Calculated properties

| formula | system | method | remark | result |
|---|---|---|---|---|
| one F atom filling a single Al vacancy 4.1 Å beneath the Al/Co-terminated (110) facet of CoAl | optimized geometry has F off its nominal site | rev-vdW-DF2 | this method missed its lab check on pure metals | substitution energy (F taken from gaseous HF minus ½ H2, Al returned to solid Al) 5.28 eV |
| one Hf-for-Si substitution 4.4 Å deep in tetragonal MoSi₂(112) with Si termination | - | rev-vdW-DF2 | this method missed its lab check on pure metals | substitution energy (Hf taken from solid Hf, Si returned to solid Si) 1.07 eV |
| substitutional In at a site 2.2 Å below the W(110) surface | - | BEEF-vdW on rescaled rev-vdW-DF2 geometries | the same calculation in rev-vdW-DF2 missed its lab check on pure metals | substitution energy (In taken from gaseous InH3 minus 3/2 H2, W returned to solid W) 0.19 eV; segregation energy (from the like site 4.4 Å deep, negative if this site is favored) 0.15 eV |
| Ir in place of one Mo atom 2.1 Å below the Mo(110) surface | - | RPBE on rescaled rev-vdW-DF2 geometries | the same calculation in rev-vdW-DF2 missed its lab check on pure metals | substitution energy (Ir taken from solid Ir, Mo returned to solid Mo) 0.38 eV; segregation energy (from the like site 4.4 Å deep, negative if this site is favored) 0.06 eV |
| Br in place of one Si atom 3.1 Å below the Si-terminated C54-TiSi2(111) surface | axes a < b < c | r²SCAN+rVV10 on rescaled rev-vdW-DF2 geometries | the same calculation in rev-vdW-DF2 missed its lab check on pure metals; the clean surface is partly reconstructed | substitution energy (Br taken from gaseous HBr minus ½ H2, Si returned to solid Si) 2.34 eV; segregation energy (from the like site 4.4 Å deep, negative if this site is favored) -0.01 eV |
| Mg in place of one Si atom 5.1 Å below the Si-terminated PtSi(011) surface | axes b < a < c | rev-vdW-DF2 | this method missed its lab check on pure metals | substitution energy (Mg taken from solid Mg, Si returned to solid Si) -0.47 eV |
| substitutional B at the Ru site 4.2 Å below the Al/Ru-terminated RuAl(110) surface | optimized geometry has B off its nominal site | RPBE on rescaled rev-vdW-DF2 geometries | the same calculation in rev-vdW-DF2 missed its lab check on pure metals | substitution energy (B taken from gaseous BH3 minus 3/2 H2, Ru returned to solid Ru) 1.34 eV |
| single Mo-for-Rh substitution 0.8 Å deep in Si-terminated RhSi(011) (MnP prototype) | axes chosen so that b < a < c | BEEF-vdW on rescaled rev-vdW-DF2 geometries | the same calculation in rev-vdW-DF2 missed its lab check on pure metals | substitution energy (Mo taken from solid Mo, Rh returned to solid Rh) 2.27 eV; segregation energy (from the like site 3.3 Å deep, negative if this site is favored) 0.42 eV |
| Ru(101̄5) (stepped surface) with P on one top-plane Ru site | - | BEEF-vdW on rescaled rev-vdW-DF2 geometries | the same calculation in rev-vdW-DF2 missed its lab check on pure metals | substitution energy (P taken from gaseous PH3 minus 3/2 H2, Ru returned to solid Ru) -2.44 eV; segregation energy (from the like site 3.9 Å deep, negative if this site is favored) -2.76 eV |
| Zn_Mo defect 2.4 Å beneath the Si-terminated (110) surface of Mo₃Si | - | r²SCAN+rVV10 on rescaled rev-vdW-DF2 geometries | the same calculation in rev-vdW-DF2 missed its lab check on pure metals | substitution energy (Zn taken from solid Zn, Mo returned to solid Mo) 1.49 eV; segregation energy (from the like site 4.1 Å deep, negative if this site is favored) -0.23 eV |
| B in place of one Ni atom 1.6 Å below the Ni/Si-terminated NiSi(010) surface | axes b < a < c, B relaxes off the site | r²SCAN+rVV10 on rescaled rev-vdW-DF2 geometries | the same calculation in rev-vdW-DF2 missed its lab check on pure metals | substitution energy (B taken from gaseous BH3 minus 3/2 H2, Ni returned to ferromagnetic solid Ni) 1.29 eV; segregation energy (from the like site 5.0 Å deep, negative if this site is favored) -0.71 eV |
| I in place of one Rh atom in the top plane of the Rh(100) surface | I relaxes off the site | BEEF-vdW on rescaled rev-vdW-DF2 geometries | the same calculation in rev-vdW-DF2 missed its lab check on pure metals; metastable, as the impurity lies lower away from the site | substitution energy (I taken from gaseous HI minus ½ H2, Rh returned to solid Rh) -1.50 eV; segregation energy (from the like site 3.7 Å deep, negative if this site is favored) -3.74 eV |